ordered Cd0.25Hg0.25Zn0.5Te (P-4m2) by SevenNet-l3i5 (machine-learned potential) => Voigt–Reuss–Hill shear modulus 15.15 GPa, Hill-averaged Young's modulus 40.21 GPa, elastic constant C11 63.70 GPa, elastic constant C12 19.04 GPa, elastic constant C13 33.03 GPa, elastic constant C33 50.83 GPa